DFT results

When In2MgY2 in P4/mbm is calculated with r2SCAN, the ρλ along the worst axis is 20.2 ×10⁻¹⁶ Ω m².
When AlNbTiC in P6_3mc is calculated with r2SCAN, the ρλ along the worst axis is 20.0 ×10⁻¹⁶ Ω m².
When AgYGe2 in P4/mmm is calculated with r2SCAN, the ρλ along the worst axis is 12.5 ×10⁻¹⁶ Ω m².
When Ba4Se3Br in I4/mmm is calculated with r²SCAN+rVV10, the ρλ along the worst axis is 47.8 ×10⁻¹⁶ Ω m².
We ran r2SCAN on Y3Mg3IrCu2 in P-62m and found that its ρλ along the worst axis is 21.7 ×10⁻¹⁶ Ω m².
We ran r2SCAN on SnZnAg4 in P4/mmm and found that its ρλ along the worst axis is 14.6 ×10⁻¹⁶ Ω m².
We ran r2SCAN on CrW3V3 in P-1 and found that its ρλ along the worst axis is 11.3 ×10⁻¹⁶ Ω m².
We ran r2SCAN on YGa2Ge2 in P-3m1 and found that its ρλ along the worst axis is 41.6 ×10⁻¹⁶ Ω m².
When Ta2RhCu in P4mm is calculated with r2SCAN, the ρλ along the worst axis is 32.5 ×10⁻¹⁶ Ω m².
We ran r2SCAN on Cu3Mg5 in P4/mmm and found that its ρλ along the worst axis is 12.7 ×10⁻¹⁶ Ω m².
We ran r2SCAN on NbPd2Pt5 in I4/mmm and found that its ρλ along the worst axis is 19.2 ×10⁻¹⁶ Ω m².
We ran r2SCAN on Ta2NbV in P4/mmm and found that its ρλ along the worst axis is 10.1 ×10⁻¹⁶ Ω m².
We ran r2SCAN on Zr4MgSc2 in Cmmm and found that its ρλ along the worst axis is 33.6 ×10⁻¹⁶ Ω m² and its transport spin polarization is -8 %.
We ran r2SCAN on Ru3CoCa2Si4 in P-4m2 and found that its ρλ along the worst axis is 23.0 ×10⁻¹⁶ Ω m².
We ran r²SCAN+rVV10 on PdSr2As3 in Fmmm and found that its ρλ along the worst axis is 84.4 ×10⁻¹⁶ Ω m².
When Mo6Ta5Ti in Immm is calculated with r2SCAN, the ρλ along the worst axis is 7.99 ×10⁻¹⁶ Ω m².
We ran r2SCAN on In3Ca4 in R-3m and found that its ρλ along the worst axis is 45.3 ×10⁻¹⁶ Ω m².
We ran r²SCAN+U on monoclinic calcium ferrate(IV) and found that its ρλ along the worst axis is 157 ×10⁻¹⁶ Ω m² and its transport spin polarization is 100 %.
We ran r2SCAN on Zn5Au2Co in I4/mmm and found that its ρλ along the worst axis is 22.1 ×10⁻¹⁶ Ω m².
We ran r2SCAN on Co5Ti2SiB2 in P4/mbm and found that its ρλ along the worst axis is 42.7 ×10⁻¹⁶ Ω m² and its transport spin polarization is 100 %.
We ran r2SCAN on AuPd4W in Pmmm and found that its ρλ along the worst axis is 18.8 ×10⁻¹⁶ Ω m².
We ran r2SCAN on LaMg3Sn2 in C2/m and found that its ρλ along the worst axis is 41.6 ×10⁻¹⁶ Ω m².
We ran r2SCAN on Mg2CeP2 in P-3m1 and found that its ρλ along the worst axis is 331 ×10⁻¹⁶ Ω m².
When Sn4Ag2Sr3 in C2/m is calculated with r2SCAN, the ρλ along the worst axis is 70.1 ×10⁻¹⁶ Ω m².